At the WC level, As substituting for N in Ca2NiN2 (I4/mmm) (1 in 12) shows a net spin moment of the cell of 0.004 μB and a largest spin moment on one atom of 0.979 μB. At the mBEEF level, Cr replacing vanadium in VTiO4 (Pca21, no. 29) (25% Cr doping) shows a net spin moment of the cell of 5 μB and a largest spin moment on one atom of 2.844 μB. At the DFT (PBEsol) level, Cu replacing Zn (site 1 of 3) in Zn5MgO6 (P2, no. 3) (site fraction 1/10) shows a net spin moment of the cell of 0.999 μB and a largest spin moment on one atom of 0.552 μB. At the DFT (PBEsol) level, Sn replacing Bi in Bi2GdO4Cl (P4/mmm, no. 123) (biaxial ε∥ = -3% on (001), 12.5% Sn) shows a net spin moment of the cell of 27 μB and a largest spin moment on one atom of 6.798 μB. At the DFT (LDA) level, Mo replacing Ca in Ga4CaO7 (C2/c, no. 15) (site fraction 1/4) shows a net spin moment of the cell of 3.911 μB and a largest spin moment on one atom of 3.180 μB. At the DFT (LDA) level, Mn replacing Cr in CrCaNaH6 (F-43m, no. 216) (site fraction 1/4) shows a net spin moment of the cell of 11 μB and a largest spin moment on one atom of 3.111 μB. At the hybrid DFT (HSE06) level, Ba replacing K in CrNa2KO4 (I-42m, no. 121) (site fraction 1/4) shows a net spin moment of the cell of 5 μB and a largest spin moment on one atom of 1.457 μB. According to DFT (LDA), neutral interstitial H in ZrCuBr6 (C2, no. 5) (cell size N_atoms = 32) (remark: doubtful: the moment doesn't fit the electron count, so bands are partly filled on this k-mesh) has a net spin moment of the cell of 2.466 μB and a largest spin moment on one atom of 0.340 μB. At the DFT (r2SCAN) level, Rh substituting for Zn in spinel ZnGa2O4 (Fd-3m) (12.5% Rh) shows a net spin moment of the cell of 3 μB and a largest spin moment on one atom of 2.017 μB. According to DFT (r2SCAN), Zn replacing In (5-fold site) in In2Mg3O6 (R3m, no. 160) (site fraction 1/6) has a net spin moment of the cell of 1 μB and a largest spin moment on one atom of 0.651 μB. According to DFT (r2SCAN), the neutral N vacancy (site 9 of 9) in BiN9 (P-1, no. 2) (cell size N_atoms = 40) has a net spin moment of the cell of 1 μB and a largest spin moment on one atom of 0.179 μB. According to revTPSS, the neutral Fr vacancy in Rb2FrBr3 (P-3m1, no. 164) (cell size N_atoms = 24) has a net spin moment of the cell of 0.998 μB and a largest spin moment on one atom of 0.083 μB. At the r2SCAN+D3(BJ) level, C replacing As in MgBa2As2 (Ibam, no. 72) (site fraction 1/12) shows a net spin moment of the cell of 1 μB. According to PBEsol+U, a neutral native F interstitial in SrGeF6 (R-3, no. 148) (cell size N_atoms = 32) has a net spin moment of the cell of 1 μB and a largest spin moment on one atom of 0.586 μB. According to DFT (PBEsol), Be replacing Ge in beta-Ge3N4 (site fraction 1/18) (remark: doubtful: the moment doesn't fit the electron count, so bands are partly filled on this k-mesh) has a net spin moment of the cell of 1.889 μB and a largest spin moment on one atom of 0.392 μB. According to DFT (r2SCAN), Ba replacing La in La2RbCsO4 (P-6m2, no. 187) (site fraction 1/8) has a net spin moment of the cell of 1 μB and a largest spin moment on one atom of 0.159 μB.